crystal & symmetry & system & theory & result & expt. \\
\hline
LuScCu$_{2}$O$_{2}$Te$_{2}$ & P4mm & - & r²SCAN & a-axis length 3.853 angstrom; c lattice constant 9.375 angstrom; ρ 7.569 g cm⁻³; average nearest-neighbour interatomic distance 2.397 angstrom & - \\
NaCaTeI & R3m & - & r²SCAN & a-axis length 4.580 angstrom; c lattice constant 22.49 angstrom; ρ 3.872 g cm⁻³; average nearest-neighbour interatomic distance 3.161 angstrom & - \\
tetragonal CHN & - & at 3 GPa & HSE06+D3 & a-axis length 3.940 angstrom; c lattice constant 4.164 angstrom; ρ 1.389 g cm⁻³; average nearest-neighbour interatomic distance 1.104 angstrom; min. C–1NN distance 1.083 angstrom; longest center-to-vertex distance in the C coordination polyhedron 1.148 angstrom & CHN (phase I (tetragonal, high-temperature), I4mm) at ambient pressure: a = 4.63, c = 4.34 Å (diffraction) \\
Zr$_{3}$S$_{2}$Se$_{4}$ & P3m1 & - & r2SCAN+D3(BJ) & a-axis length 3.747 angstrom; c lattice constant 18.20 angstrom; ρ 4.906 g cm⁻³; average nearest-neighbour interatomic distance 2.632 angstrom & - \\
Ba$_{3}$SrO$_{4}$ & Cmmm & - & r²SCAN & a-axis length 7.719 angstrom; lattice constant b 10.90 angstrom; c lattice constant 3.853 angstrom; ρ 5.773 g cm⁻³; average nearest-neighbour interatomic distance 2.696 angstrom & - \\
MgZn$_{5}$S$_{2}$Se$_{4}$ & Cm & -1.5% uniaxial strain along [001] & r²SCAN & a-axis length 20.69 angstrom; lattice constant b 3.987 angstrom; c lattice constant 6.418 angstrom; ρ 4.588 g cm⁻³; average nearest-neighbour interatomic distance 2.395 angstrom; min. Se–1NN distance 2.434 angstrom & - \\
MgGeN$_{2}$ (magnesium germanium nitride) & R$\bar{3}$m & -1% uniaxial strain along [11-20] & PBEsol & a-axis length 2.963 angstrom; c lattice constant 14.93 angstrom; ρ 5.521 g cm⁻³; average nearest-neighbour interatomic distance 2.067 angstrom; min. Ge–1NN distance 2.027 angstrom; longest center-to-vertex distance in the Ge coordination polyhedron 2.052 angstrom & unstrained MgGeN2 (Pna21): density = 4.41 g/cm³ (X-ray density, X-ray powder diffraction) \\
HfTeSe & C2/m & at 6 GPa & r2SCAN+D3(BJ) & a-axis length 13.68 angstrom; lattice constant b 3.738 angstrom; c lattice constant 6.466 angstrom; ρ 8.662 g cm⁻³; average nearest-neighbour interatomic distance 2.692 angstrom; min. Te–1NN distance 2.831 angstrom & - \\
LaAuSe$_{2}$ & C2/m & -1% biaxial strain in the (001) plane & r²SCAN & a-axis length 7.622 angstrom; lattice constant b 4.796 angstrom; c lattice constant 6.995 angstrom; ρ 6.779 g cm⁻³; average nearest-neighbour interatomic distance 2.569 angstrom; min. Se–1NN distance 2.418 angstrom & - \\
Be2Zn3SSe4 & R3m & at 4 GPa & r²SCAN & a-axis length 3.760 angstrom; c lattice constant 46.38 angstrom; ρ 4.933 g cm⁻³; average nearest-neighbour interatomic distance 2.264 angstrom; min. Be–1NN distance 2.187 angstrom; longest center-to-vertex distance in the Be coordination polyhedron 2.273 angstrom & - \\
Na2YInI6 & R3 & - & r²SCAN & a-axis length 8.033 angstrom; c lattice constant 22.23 angstrom; ρ 4.054 g cm⁻³; average nearest-neighbour interatomic distance 3.109 angstrom; mean interatomic distance between sodium and its 6 nearest neighbouring atoms 3.237 angstrom & - \\
Sc$_{4}$SbTe$_{4}$ & C2/m & - & r²SCAN & a-axis length 13.82 angstrom; lattice constant b 4.139 angstrom; c lattice constant 10.19 angstrom; ρ 5.347 g cm⁻³; average nearest-neighbour interatomic distance 2.914 angstrom; conventional unit cell angle β 120.1 degrees & - \\